First-principles data

PtSeS (R-3m) was studied in r²SCAN+rVV10, where its bulk over shear modulus equals 1.71, its longitudinal sound speed equals 3.18 km/s, its transverse sound speed equals 1.82 km/s, its mean sound speed equals 2.02 km/s, its Debye temperature equals 221 K and its minimum lattice thermal conductivity equals 0.51 W/(m K).

Within r2SCAN, CuMnNbS4 (copper manganese niobium sulfide) (Imma, No. 74) is found to have a field gradient Vzz (Cu) of 1.42 ×10²¹ V/m², a field gradient's asymmetry (Cu) of 0.85, a quadrupole coupling size (Cu) of 7.57 MHz, a highest NQR line (Cu) of 4.22 MHz, a field gradient Vzz (Mn) of 2.03 ×10²¹ V/m² and a field gradient's asymmetry (Mn) of 0.44.

Within r2SCAN, BaPd2Au10 intermetallic (Fmmm, No. 69) is found to have a plasma frequency of 4.31 eV, a rms Fermi velocity of 6.75 ×10⁵ m/s, a resistivity times mean free path of 19.0 ×10⁻¹⁶ Ω m², a lowest plasma frequency of 3.79 eV, a highest plasma frequency of 4.56 eV and a resistivity times mean free path along best axis of 17.2 ×10⁻¹⁶ Ω m².

Within r2SCAN, Cs3KRu2O8 (cesium potassium ruthenium oxide) (P-3m1, No. 164) is found to have an energy of formation of -1.5 eV per atom.